Computed values

At the LDA level, CoAgAl2 (Fm-3m) shows a density of states within about 0.2 eV of the Fermi energy of 0.576 states/eV per atom and a mean carrier speed at the Fermi energy of 5.238 10⁵ m/s. According to HSE12s+SOC, C4H4GaI3N2 (P-1) (+0.8% biaxial strain in the (001) plane) has a calculated band gap of 3.20 eV.